Calculated properties

| formula | symmetry | case | functional | remark | result |
|---|---|---|---|---|---|
| PtCu3 | Pm-3m | Nb substituting for Pt, 1 in 8 | HSE | - | density of states within about 0.4 eV of the Fermi level 0.274 states/eV per atom |
| Nb$_{3}$ZrMg$_{4}$N$_{8}$ | R$\bar{3}$m | neutral vacant Nb site (Va$_{Nb}$), 32-atom supercell | HSE | - | density of states within about 0.4 eV of the Fermi level 0.095 states/eV per atom |
| Zn$_{5}$Cd$_{2}$S$_{5}$Te$_{2}$ | R3m | As at the S position (As$_{S}$) (site 1 of 5), 1 in every 15 substituted | GGA-PBEsol | doubtful | calculated widest gap near the Fermi level 0.261 eV |
| GaBN$_{2}$ | P3m1 | - | SevenNet-0 (machine-learned potential) | - | energy of formation -0.49 eV/atom |
| CoMnO$_{4}$ | C2/m | freestanding sheet, 3L | HISS | - | largest spin moment on one atom 2.829 μB |
| ZnCu$_{4}$La$_{5}$(110) | P4/mmm | thickness t = 5.1 Å | GGA-PBEsol | - | work function 2.69 eV |
| ZnCaSi | P6$_{3}$/mmc | neutral vacant Ca site (Va$_{Ca}$), 54-atom supercell, elemental reference states | GGA-PBEsol | doubtful | defect formation energy 3.21 eV |
| Al$_{8}$CuRu$_{3}$(010) | Immm | thickness t = 4.2 Å | r²SCAN | - | work function 3.70 eV |
| AgBa$_{2}$B$_{2}$O$_{6}$ | C2/m | neutral vacant O site (Va$_{O}$) (site 1 of 2), 66-atom supercell | HLE17 | - | density of states within about 0.4 eV of the Fermi level 0.126 states/eV per atom |
| MgYPt2 | P4/mmm | (110) surface, 9.8 Å film | GGA-PBEsol | - | surface energy 1.14 J/m2 |
| PtFr$_{2}$H$_{2}$(100) | I4/mmm | thickness t = 8.8 Å | r²SCAN | - | ionization energy 1.97 eV |
| Sn2S3Te | - | neutral Sn vacancy (next to 5 S and 1 Te) in a sheet, 36-atom cell, from the pure elements | r²SCAN | - | defect formation energy 2.35 eV |
| InScN$_{2}$ | P3m1 | Pb at the Sc position (Pb$_{Sc}$) (site 1 of 3), 1 in every 9 substituted | r²SCAN | doubtful: the moment doesn't fit the electron count, so bands are partly filled on this k-mesh | net spin moment of the cell 0.875 μB; largest spin moment on one atom 0.127 μB |
| Pt$_{2}$TiSe$_{3}$Te$_{3}$ | P3m1 | Br at the Te position (Br$_{Te}$) (site 3 of 3), 1 in every 12 substituted | optPBE-vdW | doubtful: it includes the strain energy of another functional's geometry | substitution energy 0.00 eV |
| Ni3AgSn3 | Cm | - | GGA-PBEsol | - | lowest optical phonon at the zone centre (negative if imaginary) 77.66 cm⁻¹ |
| CsCl-type ZnRh | - | - | GGA-PBEsol | - | energy of formation -0.37 eV/atom |
| MgCs$_{2}$Br$_{2}$Cl$_{2}$ | I4/mmm | - | HSE | - | bulk modulus 17 GPa |
| Pt$_{2}$HfS$_{6}$ | R$\bar{3}$ | freestanding sheet, 2L | HSE06+D3 | - | calculated smallest direct gap 2.416 eV |
| PdSeI2 | P-1 | (010) surface, 12.8 Å film | LDA | - | work function 5.75 eV |
| lutetium oxyorthosilicate | P2$_{1}$/c | Nb at the Lu position (Nb$_{Lu}$) (site 2 of 2), 1 in every 8 substituted | HSE | doubtful: two programs disagree under PBEsol | largest spin moment on one atom 1.193 μB |
| MoW$_{2}$Ta(110) | F$\bar{4}$3m | thickness t = 11.2 Å | GGA-PBEsol | - | work function 4.74 eV |
| rhombohedral LAO | - | Ru at the Al position (Ru$_{Al}$), 1 in every 8 substituted | HSE | - | calculated gap between filled and empty levels 2.182 eV; net spin moment of the cell 1 μB; largest spin moment on one atom 0.812 μB |
| NaIBr$_{2}$ | P6$_{3}$/mmc | - | HSE | - | calculated band gap 2.35 eV |
| beta-vanadium(V) oxide | P2$_{1}$/m | - | r²SCAN+rVV10 | - | hole mass (harmonic mean over directions) 2.768 m_e |